First-principles data

When HoRh3Si7 (space group R-3c) is calculated with DFT (r2SCAN), the principal plasma energy ratio ħω_p,mid/ħω_p,max is 1, the solar absorptivity of a planar surface is 50 %, the T_vis (daylight, 10 nm thick film) is 21 %, the plasmonic quality factor −ε1/ε2 at 633 nm is 0.00, the reflectivity at 633 nm is 47 % and the reflectivity difference ΔR between polarisations at λ = 633 nm is 2 points.
We ran DFT (r2SCAN) on Pd5Te2 (space group C2/m, No. 12) and found that its principal plasma energy ratio ħω_p,mid/ħω_p,max is 0.94, its solar absorptivity of a planar surface is 40 %, its T_vis (daylight, 10 nm thick film) is 33 %, its plasmonic quality factor −ε1/ε2 at 633 nm is 0.22, its reflectivity at 633 nm is 53 % and its reflectivity difference ΔR between polarisations at λ = 633 nm is 13 points.
We ran DFT (r2SCAN) on La2PtAl6Ge4 (space group R-3m, No. 166) and found that its principal plasma energy ratio ħω_p,mid/ħω_p,max is 1, its solar absorptivity of a planar surface is 51 %, its T_vis (daylight, 10 nm thick film) is 26 %, its plasmonic quality factor −ε1/ε2 at 532 nm is 0.00, its reflectivity at 532 nm is 45 % and its reflectivity difference ΔR between polarisations at λ = 532 nm is 6 points.
When Hf11Ga10 (space group I4/mmm, No. 139) is calculated with DFT (r2SCAN), the principal plasma energy ratio ħω_p,mid/ħω_p,max is 0.79, the solar absorptivity of a planar surface is 45 %, the T_vis (daylight, 10 nm thick film) is 22 %, the plasmonic quality factor −ε1/ε2 at 633 nm is 0.00, the reflectivity at 633 nm is 55 % and the reflectivity difference ΔR between polarisations at λ = 633 nm is 3 points.
We ran r2SCAN+rVV10 on Fe2Zn (space group I4/mmm, No. 139) and found that its principal plasma energy ratio ħω_p,mid/ħω_p,max is 1, its solar absorptivity of a planar surface is 36 %, its T_vis (daylight, 10 nm thick film) is 29 %, its plasmonic quality factor −ε1/ε2 at 633 nm is 0.27, its reflectivity at 633 nm is 56 % and its reflectivity difference ΔR between polarisations at λ = 633 nm is 7 points.
We ran DFT (r2SCAN) on Zr3CdO (space group Pm-3m, No. 221) and found that its principal plasma energy ratio ħω_p,mid/ħω_p,max is 1, its solar absorptivity of a planar surface is 44 %, its T_vis (daylight, 200 nm thick film) is 0.00 %, its plasmonic quality factor −ε1/ε2 at 555 nm is 0.00, its reflectivity at 555 nm is 48 % and its reflectivity difference ΔR between polarisations at λ = 555 nm is 0 points.
When Sc3Bi2Se (space group P-3m1, No. 164) is calculated with DFT (r2SCAN), the principal plasma energy ratio ħω_p,mid/ħω_p,max is 1, the solar absorptivity of a planar surface is 55 %, the T_vis (daylight, 10 nm thick film) is 32 %, the plasmonic quality factor −ε1/ε2 at 633 nm is 0.00, the reflectivity at 633 nm is 45 % and the reflectivity difference ΔR between polarisations at λ = 633 nm is 4 points.
We ran r2SCAN+rVV10 on Sc4GeS2 (space group R-3m, No. 166) and found that its principal plasma energy ratio ħω_p,mid/ħω_p,max is 1, its solar absorptivity of a planar surface is 52 %, its T_vis (daylight, 10 nm thick film) is 37 %, its plasmonic quality factor −ε1/ε2 at 633 nm is 0.05, its reflectivity at 633 nm is 50 % and its reflectivity difference ΔR between polarisations at λ = 633 nm is 5 points.
When HgTi3N2 (space group P63/mmc) is calculated with DFT (r2SCAN), the principal plasma energy ratio ħω_p,mid/ħω_p,max is 1, the solar absorptivity of a planar surface is 40 %, the T_vis (daylight, 10 nm thick film) is 25 %, the plasmonic quality factor −ε1/ε2 at 633 nm is 0.23, the reflectivity at 633 nm is 59 % and the reflectivity difference ΔR between polarisations at λ = 633 nm is 1 points.
We ran DFT (r2SCAN) on titanium monosulfide (space group P-6m2, No. 187) (remark: only rough, in a semimetal) and found that its principal plasma energy ratio ħω_p,mid/ħω_p,max is 0.93.
When Co5Ni3 (space group Cmmm) is calculated with DFT (r2SCAN), the principal plasma energy ratio ħω_p,mid/ħω_p,max is 0.99, the solar absorptivity of a planar surface is 29 %, the T_vis (daylight, 10 nm thick film) is 20 %, the plasmonic quality factor −ε1/ε2 at 633 nm is 0.46, the reflectivity at 633 nm is 64 % and the reflectivity difference ΔR between polarisations at λ = 633 nm is 1 points.
When TiNb5C5 (space group C2/m, No. 12) is calculated with DFT (r2SCAN), the principal plasma energy ratio ħω_p,mid/ħω_p,max is 0.96, the solar absorptivity of a planar surface is 45 %, the T_vis (daylight, 10 nm thick film) is 22 %, the plasmonic quality factor −ε1/ε2 at 633 nm is 0.00, the reflectivity at 633 nm is 52 % and the reflectivity difference ΔR between polarisations at λ = 633 nm is 5 points.